DFT results

[MACE-MPA-0 (machine-learned potential)] Al2 Ga1 Hf2 W1 (C2/m, no. 12): cell volume per atom = 17 A^3/atom